Relaxed structures from a DFT study of Al(CH3CH(CH2)CH3)3 adsorbed on Al-terminated RuAl(100) precovered with 1.9 (EtCp) per nm²

They can include metastable forms and reference structures, such as a clean host or a free molecule. Learned potentials proposed many of the starting structures, and made any amorphous part.

A slab (Al73C33H54Ru54), relaxed in rev-vdW-DF2 with the first 72 atoms held:
214
Lattice="12.6974 0 0 0 12.6974 0 0 0 32.5" pbc="T T F"
Al 0 0 6
Al 4.233 0 6
Al 8.465 0 6
Al 2.116 2.116 6
Al 6.349 2.116 6
Al 10.581 2.116 6
Al 0 4.233 6
Al 4.233 4.233 6
Al 8.465 4.233 6
Al 2.116 6.349 6
Al 6.349 6.349 6
Al 10.581 6.349 6
Al 0 8.465 6
Al 4.233 8.465 6
Al 8.465 8.465 6
Al 2.116 10.581 6
Al 6.349 10.581 6
Al 10.581 10.581 6
Ru 2.116 0 7.496
Ru 6.349 0 7.496
Ru 10.581 0 7.496
Ru 0 2.116 7.496
Ru 4.233 2.116 7.496
Ru 8.465 2.116 7.496
Ru 2.116 4.233 7.496
Ru 6.349 4.233 7.496
Ru 10.581 4.233 7.496
Ru 0 6.349 7.496
Ru 4.233 6.349 7.496
Ru 8.465 6.349 7.496
Ru 2.116 8.465 7.496
Ru 6.349 8.465 7.496
Ru 10.581 8.465 7.496
Ru 0 10.581 7.496
Ru 4.233 10.581 7.496
Ru 8.465 10.581 7.496
Al 0 0 8.993
Al 4.233 0 8.993
Al 8.465 0 8.993
Al 2.116 2.116 8.993
Al 6.349 2.116 8.993
Al 10.581 2.116 8.993
Al 0 4.233 8.993
Al 4.233 4.233 8.993
Al 8.465 4.233 8.993
Al 2.116 6.349 8.993
Al 6.349 6.349 8.993
Al 10.581 6.349 8.993
Al 0 8.465 8.993
Al 4.233 8.465 8.993
Al 8.465 8.465 8.993
Al 2.116 10.581 8.993
Al 6.349 10.581 8.993
Al 10.581 10.581 8.993
Ru 2.116 0 10.489
Ru 6.349 0 10.489
Ru 10.581 0 10.489
Ru 0 2.116 10.489
Ru 4.233 2.116 10.489
Ru 8.465 2.116 10.489
Ru 2.116 4.233 10.489
Ru 6.349 4.233 10.489
Ru 10.581 4.233 10.489
Ru 0 6.349 10.489
Ru 4.233 6.349 10.489
Ru 8.465 6.349 10.489
Ru 2.116 8.465 10.489
Ru 6.349 8.465 10.489
Ru 10.581 8.465 10.489
Ru 0 10.581 10.489
Ru 4.233 10.581 10.489
Ru 8.465 10.581 10.489
Al 4.236 0.018 11.961
Al 2.139 2.119 11.963
Al 6.333 2.113 11.967
Al 10.573 2.122 11.954
Al 4.23 4.223 11.97
Al 8.466 4.233 11.954
Al 12.695 4.246 11.953
Al 2.114 6.346 11.965
Al 10.586 6.343 11.964
Al 6.347 6.358 11.965
Al 0.004 8.47 11.969
Al 4.24 8.451 11.964
Al 8.456 8.472 11.966
Al 2.104 10.579 11.956
Al 6.363 10.573 11.966
Al 10.576 10.584 11.968
Al 0 12.681 11.959
Al 8.468 12.687 11.963
Ru 0.015 2.111 13.45
Ru 2.122 0.017 13.506
Ru 10.594 0.005 13.531
Ru 8.472 2.117 13.522
Ru 2.116 4.211 13.527
Ru 6.344 4.232 13.514
Ru 10.577 4.259 13.543
Ru 12.68 6.338 13.543
Ru 4.231 6.358 13.546
Ru 8.483 6.356 13.513
Ru 10.568 8.446 13.493
Ru 2.112 8.463 13.543
Ru 4.25 10.58 13.46
Ru 6.343 12.679 13.512
Ru 4.199 2.091 13.61
Ru 6.374 8.479 13.564
Ru 0.004 10.604 13.573
Ru 8.432 10.567 13.569
Al 2.161 10.606 14.745
Al 6.348 2.096 14.756
Al 10.628 2.133 14.762
Al 4.227 4.233 14.789
Al 8.462 4.239 14.764
Al 12.693 4.184 14.77
Al 2.097 6.331 14.764
Al 6.366 6.356 14.766
Al 4.244 8.514 14.798
Al 12.657 8.466 14.784
Al 10.564 10.561 14.755
Al 4.227 12.628 14.836
Al 8.465 12.695 14.76
Al 0.024 0.067 14.855
Al 2.042 2.102 14.936
Al 10.588 6.382 14.948
Al 8.512 8.454 14.879
Al 6.288 10.585 14.95
C 5.908 10.685 17.138
C 0.608 0.699 17.19
C 1.562 1.793 17.209
C 10.561 6.614 17.18
H 5.503 0.201 17.294
H 8.319 6.486 17.265
C 9.216 7.099 17.313
H 1.745 9.383 17.282
C 5.111 11.882 17.291
H 0.865 12.338 17.266
H 7.685 0.632 17.45
C 12.026 1.247 17.411
H 7.088 3.105 17.356
H 0.959 5.147 17.392
H 10.841 5.575 17.378
C 5.02 9.585 17.45
H 6.974 10.673 17.389
H 10.597 11.015 17.368
H 11.098 0.68 17.477
H 2.624 1.68 17.451
C 0.828 2.986 17.501
H 3.133 7.301 17.544
C 11.419 7.747 17.461
H 5.335 8.544 17.54
C 9.258 8.484 17.532
H 9.444 2.34 17.642
C 12.158 2.651 17.554
H 12.507 7.702 17.551
C 3.8 11.507 17.595
H 2.488 4.324 17.706
C 10.635 8.881 17.654
H 8.394 9.119 17.734
C 3.737 10.081 17.703
H 11.35 3.349 17.769
H 12.186 10.35 17.767
H 2.975 12.187 17.8
C 1.41 4.298 17.942
C 11.112 10.259 18.001
C 2.502 9.318 18.093
H 8.102 4.289 18.196
C 7.627 3.293 18.308
C 8.181 0.813 18.42
C 2.741 7.849 18.419
H 8.981 0.063 18.536
C 8.734 2.236 18.487
H 4.697 1.895 18.58
H 1.805 7.362 18.729
H 2.039 9.823 18.962
H 5.985 6.217 19.059
H 7.435 0.624 19.21
H 3.469 7.736 19.236
H 3.824 3.243 19.296
C 1.181 4.505 19.448
C 4.58 2.464 19.523
C 10.873 10.623 19.474
H 0.109 4.619 19.665
H 7.534 6.777 19.74
H 9.803 10.569 19.727
H 11.228 11.643 19.692
C 9.508 2.453 19.79
Al 6.293 3.435 19.779
H 1.702 5.401 19.816
H 10.367 1.769 19.871
H 9.888 3.485 19.868
C 6.448 6.747 19.917
H 6.072 7.783 19.895
H 1.543 3.635 20.016
H 5.237 12.505 20.015
H 11.407 9.922 20.132
H 3.087 1.069 20.233
C 4.022 1.529 20.614
H 4.097 5.447 20.642
H 8.859 2.274 20.666
C 4.997 0.389 20.918
C 6.11 6.048 21.237
H 5.942 0.789 21.333
C 6.738 4.639 21.298
H 7.839 4.742 21.298
C 4.597 6.005 21.453
H 4.167 7.018 21.474
H 2.976 3.114 21.708
H 4.583 12.393 21.667
C 3.67 2.282 21.899
H 6.542 6.662 22.051
H 6.477 4.165 22.262
H 4.573 2.705 22.367
H 4.34 5.507 22.401
H 3.198 1.609 22.632

A slab (Al73C33H54Ru54), relaxed in rev-vdW-DF2 with the first 72 atoms held:
214
Lattice="12.6974 0 0 0 12.6974 0 0 0 32.5" pbc="T T F"
Al 0 0 6
Al 4.233 0 6
Al 8.465 0 6
Al 2.116 2.116 6
Al 6.349 2.116 6
Al 10.581 2.116 6
Al 0 4.233 6
Al 4.233 4.233 6
Al 8.465 4.233 6
Al 2.116 6.349 6
Al 6.349 6.349 6
Al 10.581 6.349 6
Al 0 8.465 6
Al 4.233 8.465 6
Al 8.465 8.465 6
Al 2.116 10.581 6
Al 6.349 10.581 6
Al 10.581 10.581 6
Ru 2.116 0 7.496
Ru 6.349 0 7.496
Ru 10.581 0 7.496
Ru 0 2.116 7.496
Ru 4.233 2.116 7.496
Ru 8.465 2.116 7.496
Ru 2.116 4.233 7.496
Ru 6.349 4.233 7.496
Ru 10.581 4.233 7.496
Ru 0 6.349 7.496
Ru 4.233 6.349 7.496
Ru 8.465 6.349 7.496
Ru 2.116 8.465 7.496
Ru 6.349 8.465 7.496
Ru 10.581 8.465 7.496
Ru 0 10.581 7.496
Ru 4.233 10.581 7.496
Ru 8.465 10.581 7.496
Al 0 0 8.993
Al 4.233 0 8.993
Al 8.465 0 8.993
Al 2.116 2.116 8.993
Al 6.349 2.116 8.993
Al 10.581 2.116 8.993
Al 0 4.233 8.993
Al 4.233 4.233 8.993
Al 8.465 4.233 8.993
Al 2.116 6.349 8.993
Al 6.349 6.349 8.993
Al 10.581 6.349 8.993
Al 0 8.465 8.993
Al 4.233 8.465 8.993
Al 8.465 8.465 8.993
Al 2.116 10.581 8.993
Al 6.349 10.581 8.993
Al 10.581 10.581 8.993
Ru 2.116 0 10.489
Ru 6.349 0 10.489
Ru 10.581 0 10.489
Ru 0 2.116 10.489
Ru 4.233 2.116 10.489
Ru 8.465 2.116 10.489
Ru 2.116 4.233 10.489
Ru 6.349 4.233 10.489
Ru 10.581 4.233 10.489
Ru 0 6.349 10.489
Ru 4.233 6.349 10.489
Ru 8.465 6.349 10.489
Ru 2.116 8.465 10.489
Ru 6.349 8.465 10.489
Ru 10.581 8.465 10.489
Ru 0 10.581 10.489
Ru 4.233 10.581 10.489
Ru 8.465 10.581 10.489
Al -0.001 0 11.97
Al 4.204 0.002 11.962
Al 8.481 0.007 11.969
Al 2.121 2.109 11.973
Al 6.353 2.141 11.965
Al 10.581 2.111 11.958
Al 0.006 4.239 11.963
Al 4.237 4.238 11.972
Al 8.46 4.223 11.966
Al 2.114 6.326 11.971
Al 6.334 6.354 11.978
Al 10.588 6.353 11.96
Al 4.258 8.459 11.971
Al 8.463 8.472 11.971
Al 12.682 8.461 11.967
Al 2.116 10.601 11.97
Al 6.35 10.557 11.971
Al 10.583 10.575 11.965
Ru 6.346 0.005 13.399
Ru 2.123 8.465 13.41
Ru 10.546 0.001 13.532
Ru -0.001 2.112 13.528
Ru 4.261 2.092 13.525
Ru 8.453 2.119 13.528
Ru 2.116 4.247 13.539
Ru 6.372 4.21 13.54
Ru 10.57 4.235 13.494
Ru 8.466 6.335 13.477
Ru 12.688 6.373 13.549
Ru 10.615 8.447 13.549
Ru 0.024 10.56 13.505
Ru 4.229 10.58 13.492
Ru 8.448 10.607 13.511
Ru 4.223 6.378 13.555
Ru 6.316 8.497 13.573
Ru 2.13 12.662 13.568
Al 8.461 8.466 14.738
Al 2.136 2.107 14.76
Al 10.559 2.123 14.769
Al 4.253 4.232 14.752
Al 12.68 4.247 14.763
Al 10.533 6.332 14.842
Al 6.384 6.352 14.795
Al 10.583 10.575 14.752
Al 12.685 12.662 14.765
Al 8.481 4.254 14.923
Al 2.1 6.407 14.885
Al 4.282 12.66 14.878
Al 8.399 0.006 15
Al 6.378 2.056 14.952
Al 0.075 8.494 14.985
Al 4.176 8.514 14.973
Al 2.137 10.523 14.997
Al 6.339 10.655 14.966
C 7.467 0.009 16.839
C 2.142 9.613 16.846
H 12.037 0.123 16.885
C 6.597 1.292 16.932
C 0.942 8.599 16.874
C 6.425 11.531 16.858
C 3.408 8.716 16.957
C 8.71 4.534 17.124
H 4.104 2.666 17.191
H 4.759 6.255 17.245
C 1.572 7.283 17.183
C 5.121 12.191 17.174
C 5.261 0.865 17.324
H 8.912 3.471 17.289
C 9.703 5.577 17.327
C 2.946 7.384 17.331
H 9.411 8.873 17.322
H 11.553 2.466 17.446
H 6.487 4.615 17.422
C 7.442 5.142 17.41
H 10.783 5.413 17.379
H 10.065 1.476 17.454
H 7.018 2.127 17.512
H 1.004 6.394 17.473
H 4.247 9.117 17.547
H 4.221 11.647 17.484
H 0.164 8.872 17.61
H 6.68 10.74 17.588
C 7.642 6.501 17.675
C 9.046 6.769 17.664
H 2.081 10.31 17.704
H 8.139 12.637 17.715
H 3.349 5.32 17.769
H 3.245 1.285 17.899
C 4.221 1.796 17.869
C 3.843 6.305 17.861
H 6.866 7.231 17.909
C 11.862 0.384 17.968
C 11.016 1.664 17.997
H 10.781 7.978 17.973
C 9.684 8.074 18.044
H 1.069 1.416 18.13
H 10.157 11.718 18.058
H 11.728 10.958 18.447
H 1.165 12.356 18.429
H 0.184 4.082 18.512
C 0.549 0.559 18.585
C 11.128 11.876 18.555
H 1.498 5.041 19.234
H 8.045 2.095 19.334
C 4.588 2.308 19.27
H 5.535 2.869 19.253
C 4.235 6.553 19.327
C 0.819 4.194 19.41
H 4.746 7.521 19.441
H 1.429 3.282 19.497
C 9.281 8.536 19.451
H 8.195 8.706 19.514
H 10.931 12.02 19.633
H 0.486 0.743 19.67
H 3.805 2.977 19.658
H 11.065 5.557 19.716
H 4.914 5.765 19.687
H 9.785 9.477 19.713
Al 10.485 2.403 19.788
H 4.709 1.471 19.975
H 3.346 6.567 19.974
H 7.565 4.537 20.161
H 9.546 7.777 20.202
C 8.612 1.992 20.28
H 12.432 6.564 20.253
H 8.578 0.901 20.485
C 11.818 5.686 20.513
C 12.674 4.428 20.664
C 11.812 3.206 21.037
C 7.94 4.268 21.162
H 8.979 4.635 21.233
H 12.486 2.361 21.291
H 6.814 2.461 21.376
C 7.881 2.755 21.397
H 11.275 5.915 21.444
H 0.686 4.612 21.495
H 7.344 4.817 21.908
H 11.274 3.431 21.975
C 8.412 2.388 22.785
H 9.471 2.667 22.896
H 8.33 1.305 22.966
H 7.848 2.906 23.576

A slab (Al73C33H54Ru54), relaxed in rev-vdW-DF2 with the first 72 atoms held:
214
Lattice="12.6974 0 0 0 12.6974 0 0 0 32.5" pbc="T T F"
Al 0 0 6
Al 4.233 0 6
Al 8.465 0 6
Al 2.116 2.116 6
Al 6.349 2.116 6
Al 10.581 2.116 6
Al 0 4.233 6
Al 4.233 4.233 6
Al 8.465 4.233 6
Al 2.116 6.349 6
Al 6.349 6.349 6
Al 10.581 6.349 6
Al 0 8.465 6
Al 4.233 8.465 6
Al 8.465 8.465 6
Al 2.116 10.581 6
Al 6.349 10.581 6
Al 10.581 10.581 6
Ru 2.116 0 7.496
Ru 6.349 0 7.496
Ru 10.581 0 7.496
Ru 0 2.116 7.496
Ru 4.233 2.116 7.496
Ru 8.465 2.116 7.496
Ru 2.116 4.233 7.496
Ru 6.349 4.233 7.496
Ru 10.581 4.233 7.496
Ru 0 6.349 7.496
Ru 4.233 6.349 7.496
Ru 8.465 6.349 7.496
Ru 2.116 8.465 7.496
Ru 6.349 8.465 7.496
Ru 10.581 8.465 7.496
Ru 0 10.581 7.496
Ru 4.233 10.581 7.496
Ru 8.465 10.581 7.496
Al 0 0 8.993
Al 4.233 0 8.993
Al 8.465 0 8.993
Al 2.116 2.116 8.993
Al 6.349 2.116 8.993
Al 10.581 2.116 8.993
Al 0 4.233 8.993
Al 4.233 4.233 8.993
Al 8.465 4.233 8.993
Al 2.116 6.349 8.993
Al 6.349 6.349 8.993
Al 10.581 6.349 8.993
Al 0 8.465 8.993
Al 4.233 8.465 8.993
Al 8.465 8.465 8.993
Al 2.116 10.581 8.993
Al 6.349 10.581 8.993
Al 10.581 10.581 8.993
Ru 2.116 0 10.489
Ru 6.349 0 10.489
Ru 10.581 0 10.489
Ru 0 2.116 10.489
Ru 4.233 2.116 10.489
Ru 8.465 2.116 10.489
Ru 2.116 4.233 10.489
Ru 6.349 4.233 10.489
Ru 10.581 4.233 10.489
Ru 0 6.349 10.489
Ru 4.233 6.349 10.489
Ru 8.465 6.349 10.489
Ru 2.116 8.465 10.489
Ru 6.349 8.465 10.489
Ru 10.581 8.465 10.489
Ru 0 10.581 10.489
Ru 4.233 10.581 10.489
Ru 8.465 10.581 10.489
Al 0.01 0 11.982
Al 4.222 0.017 11.983
Al 8.456 0 11.956
Al 2.12 2.106 11.971
Al 6.348 2.112 11.962
Al 10.587 2.129 11.963
Al 4.236 4.234 11.972
Al 8.474 4.234 11.962
Al 12.693 4.217 11.959
Al 2.136 6.349 11.962
Al 10.565 6.34 11.956
Al 6.339 6.355 11.973
Al 4.237 8.434 11.968
Al 8.457 8.462 11.962
Al 12.695 8.491 11.957
Al 2.093 10.59 11.976
Al 6.366 10.582 11.958
Al 10.592 10.577 11.964
Ru 0.003 6.35 13.434
Ru 4.23 10.568 13.411
Ru 10.596 0.013 13.473
Ru 8.483 2.115 13.52
Ru 12.693 2.129 13.531
Ru 2.116 4.241 13.507
Ru 6.351 4.23 13.523
Ru 8.474 6.345 13.538
Ru 2.131 8.479 13.492
Ru 6.318 8.49 13.542
Ru 10.583 8.472 13.528
Ru 8.448 10.582 13.525
Ru 2.098 12.671 13.546
Ru 6.334 12.677 13.531
Ru 4.24 2.083 13.554
Ru 10.598 4.209 13.578
Ru 4.2 6.374 13.588
Ru 0.03 10.59 13.578
Al 2.111 2.102 14.763
Al 6.364 2.092 14.768
Al 4.223 4.227 14.772
Al 8.468 4.223 14.781
Al 0.031 4.3 14.84
Al 6.335 6.366 14.766
Al 10.635 6.355 14.774
Al 0.03 8.429 14.772
Al 8.452 8.47 14.761
Al 10.579 10.621 14.757
Al 8.487 12.693 14.764
Al 12.656 0.009 14.943
Al 10.599 2.053 14.882
Al 2.04 6.372 14.875
Al 6.293 10.593 14.892
Al 4.186 8.518 14.976
Al 2.17 10.572 15.008
Al 4.201 12.609 14.98
C 3.093 10.547 16.849
C 4.142 11.724 16.862
C 3.97 9.262 16.956
H 4.335 3.946 17.097
C 1.526 6.133 17.12
C 12.245 0.251 17.186
C 11.537 1.514 17.193
H 12.011 2.492 17.164
H 6.419 7.884 17.233
H 12.391 10.137 17.249
C 5.447 11.063 17.192
H 10.491 4.135 17.286
H 6.727 4.281 17.336
C 0.557 5.065 17.267
H 2.604 6.004 17.255
H 0.616 0.166 17.414
H 0.824 4.013 17.387
C 0.828 7.355 17.361
H 1.289 8.342 17.416
C 5.301 9.696 17.367
H 8.168 9.736 17.385
C 10.18 1.257 17.451
H 9.394 2.006 17.547
H 6.33 11.623 17.517
C 12 5.641 17.584
C 12.171 7.05 17.593
H 3.558 8.438 17.561
C 11.284 11.942 17.551
H 3.893 12.496 17.61
C 10.025 12.551 17.646
H 5.867 1.947 17.747
H 2.423 10.628 17.729
H 11.377 7.767 17.801
H 10.724 9.892 17.808
H 4.617 5.53 17.864
C 6.305 8.737 17.935
C 11.617 10.531 17.932
H 9.094 12.041 17.897
H 3.213 1.714 17.994
C 4.686 4.441 18.038
C 10.749 4.926 18.011
H 9.902 5.637 17.991
H 1.591 2.335 18.223
C 6.161 4.059 18.268
C 7.677 9.309 18.278
C 6.318 2.562 18.547
H 7.378 2.273 18.641
H 8.338 8.526 18.683
C 2.517 2.08 18.776
H 5.845 8.298 18.841
H 7.604 10.109 19.03
H 1.957 0.03 19.181
H 6.696 5.973 19.174
Al 3.382 3.761 19.4
C 10.878 4.319 19.416
C 6.788 4.896 19.386
C 12.123 10.421 19.38
H 5.824 2.276 19.495
H 11.734 3.631 19.471
H 7.857 4.662 19.502
H 3.396 6.84 19.511
H 0.342 11.014 19.516
H 12.352 9.374 19.635
H 9.976 3.749 19.687
C 2.201 0.942 19.764
H 1.071 5.773 19.906
H 4.283 0.318 20.004
H 0.085 1.419 19.995
H 11.368 10.797 20.087
H 11.031 5.106 20.169
H 6.297 4.705 20.355
C 3.417 0.592 20.628
C 0.978 1.268 20.623
C 3.468 7.02 20.597
H 3.082 8.035 20.784
H 4.534 7.002 20.872
C 1.194 6.011 20.977
H 0.756 7.009 21.14
H 1.139 2.187 21.21
C 3.246 4.552 21.217
H 0.757 0.453 21.33
H 3.708 1.446 21.266
H 3.204 12.44 21.295
C 2.669 5.974 21.38
H 4.278 4.534 21.623
H 0.605 5.281 21.553
H 2.669 3.858 21.855
H 2.729 6.25 22.451

A slab (Al73C33H54Ru54), relaxed in rev-vdW-DF2 with the first 72 atoms held:
214
Lattice="12.6974 0 0 0 12.6974 0 0 0 32.5" pbc="T T F"
Al 0 0 6
Al 4.233 0 6
Al 8.465 0 6
Al 2.116 2.116 6
Al 6.349 2.116 6
Al 10.581 2.116 6
Al 0 4.233 6
Al 4.233 4.233 6
Al 8.465 4.233 6
Al 2.116 6.349 6
Al 6.349 6.349 6
Al 10.581 6.349 6
Al 0 8.465 6
Al 4.233 8.465 6
Al 8.465 8.465 6
Al 2.116 10.581 6
Al 6.349 10.581 6
Al 10.581 10.581 6
Ru 2.116 0 7.496
Ru 6.349 0 7.496
Ru 10.581 0 7.496
Ru 0 2.116 7.496
Ru 4.233 2.116 7.496
Ru 8.465 2.116 7.496
Ru 2.116 4.233 7.496
Ru 6.349 4.233 7.496
Ru 10.581 4.233 7.496
Ru 0 6.349 7.496
Ru 4.233 6.349 7.496
Ru 8.465 6.349 7.496
Ru 2.116 8.465 7.496
Ru 6.349 8.465 7.496
Ru 10.581 8.465 7.496
Ru 0 10.581 7.496
Ru 4.233 10.581 7.496
Ru 8.465 10.581 7.496
Al 0 0 8.993
Al 4.233 0 8.993
Al 8.465 0 8.993
Al 2.116 2.116 8.993
Al 6.349 2.116 8.993
Al 10.581 2.116 8.993
Al 0 4.233 8.993
Al 4.233 4.233 8.993
Al 8.465 4.233 8.993
Al 2.116 6.349 8.993
Al 6.349 6.349 8.993
Al 10.581 6.349 8.993
Al 0 8.465 8.993
Al 4.233 8.465 8.993
Al 8.465 8.465 8.993
Al 2.116 10.581 8.993
Al 6.349 10.581 8.993
Al 10.581 10.581 8.993
Ru 2.116 0 10.489
Ru 6.349 0 10.489
Ru 10.581 0 10.489
Ru 0 2.116 10.489
Ru 4.233 2.116 10.489
Ru 8.465 2.116 10.489
Ru 2.116 4.233 10.489
Ru 6.349 4.233 10.489
Ru 10.581 4.233 10.489
Ru 0 6.349 10.489
Ru 4.233 6.349 10.489
Ru 8.465 6.349 10.489
Ru 2.116 8.465 10.489
Ru 6.349 8.465 10.489
Ru 10.581 8.465 10.489
Ru 0 10.581 10.489
Ru 4.233 10.581 10.489
Ru 8.465 10.581 10.489
Al 4.236 0.005 11.977
Al 8.461 0.02 11.967
Al 2.139 2.114 11.966
Al 6.34 2.118 11.979
Al 10.556 2.121 11.962
Al 4.235 4.211 11.97
Al 8.473 4.227 11.978
Al -0.001 4.26 11.97
Al 2.086 6.343 11.965
Al 6.371 6.346 11.965
Al 10.579 6.347 11.981
Al 8.47 8.436 11.959
Al 0.001 8.464 11.98
Al 4.228 8.494 11.96
Al 2.118 10.578 11.977
Al 6.33 10.587 11.967
Al 10.611 10.578 11.963
Al 0.001 12.677 11.97
Ru 0.001 2.125 13.403
Ru 4.231 6.362 13.393
Ru 8.477 10.575 13.395
Ru 2.102 0.028 13.505
Ru 2.12 4.214 13.506
Ru 10.607 4.205 13.54
Ru 6.333 4.256 13.509
Ru 2.143 8.438 13.527
Ru 6.35 8.465 13.482
Ru 10.557 8.492 13.528
Ru 6.371 12.68 13.516
Ru 10.575 12.695 13.491
Ru 8.479 2.075 13.557
Ru 4.192 2.157 13.578
Ru 0.018 6.317 13.568
Ru 8.43 6.366 13.558
Ru 4.272 10.554 13.56
Ru 12.671 10.614 13.564
Al 0.004 8.469 14.749
Al 2.122 10.593 14.742
Al 4.235 0.004 14.754
Al 6.337 2.118 14.766
Al 8.454 4.223 14.754
Al 10.573 6.35 14.755
Al 10.629 2.075 14.873
Al 2.173 6.305 14.881
Al 4.276 8.416 14.948
Al 8.429 8.515 14.886
Al 12.692 0.069 14.953
Al 2.052 2.123 15.017
Al 0.04 4.165 14.983
Al 4.236 4.32 14.965
Al 6.285 6.375 14.985
Al 6.429 10.569 14.964
Al 10.529 10.624 14.952
Al 8.476 12.621 14.997
C 4.351 5.232 16.847
C 5.368 6.415 16.84
C 7.322 10.616 16.849
C 8.481 11.675 16.842
C 0.072 0.908 16.852
C 1.086 2.105 16.852
C 0.183 3.37 16.953
C 4.488 7.681 16.959
C 9.772 10.83 16.961
H 10.289 4.622 17.149
C 3.033 5.867 17.135
C 8.007 9.309 17.116
C 11.449 1.527 17.167
H 11.209 8.381 17.19
H 2.035 9.066 17.211
C 11.542 2.899 17.323
C 3.15 7.241 17.31
C 9.375 9.482 17.31
H 4.077 11.367 17.255
H 2.945 0.046 17.448
H 10.566 0.947 17.45
H 8.702 2.621 17.44
H 7.478 8.406 17.442
H 2.147 5.307 17.45
H 4.894 8.541 17.513
H 10.62 11.257 17.516
H 0.332 0.104 17.565
H 0.557 4.178 17.603
H 4.619 4.437 17.563
H 6.547 10.83 17.607
H 1.789 2.045 17.722
H 6.08 6.336 17.683
H 1.077 7.647 17.671
H 8.382 12.373 17.695
H 9.826 7.444 17.791
C 2.058 8.138 17.814
C 10.311 8.437 17.837
C 10.487 3.81 17.878
C 3.381 11.863 17.955
H 5.927 0.206 18.215
H 2.555 11.16 18.155
C 9.177 3.141 18.29
H 4.735 1.512 18.43
H 8.46 3.884 18.67
H 10.937 4.32 18.752
C 5.178 0.621 18.91
H 3.343 3.781 19.006
H 9.343 2.395 19.083
C 4.098 12.282 19.238
C 2.233 8.509 19.295
C 10.757 8.735 19.277
H 11.297 9.691 19.333
H 3.211 8.979 19.475
H 11.321 0.012 19.589
H 12.394 2.314 19.648
H 11.425 7.942 19.644
H 1.45 9.217 19.607
H 4.614 11.384 19.633
H 5.708 0.956 19.815
H 4.189 6.03 19.789
H 2.165 7.617 19.933
C 3.313 3.416 20.048
H 9.891 8.796 19.952
Al 2.136 1.821 20.147
H 4.343 3.056 20.246
H 0.14 11.998 20.188
C 3.084 0.068 20.291
H 2.364 11.952 20.486
C 11.885 12.457 20.501
C 0.215 2.087 20.599
H 2.06 5.049 20.717
C 4.115 5.685 20.832
C 3.039 4.603 20.987
H 5.099 5.276 21.117
H 11.311 11.697 21.055
H 0.179 3.034 21.173
H 3.622 0.209 21.255
C 12.127 1.004 21.36
H 3.917 6.56 21.473
H 11.129 1.412 21.619
C 2.963 4.15 22.448
H 1.102 0.171 22.491
H 2.153 3.419 22.611
C 0.117 0.633 22.677
H 3.912 3.672 22.747
H 2.787 4.995 23.131
H 0.276 1.522 23.307
H 12.217 12.61 23.257
